{"formula": "Mn₃O₂(BO₃)", "sg": "Pbam", "case": "(201) surface plane", "xc": "r²SCAN+U", "energy of adsorption of CO at a metal or metalloid ion site [eV]": -0.68}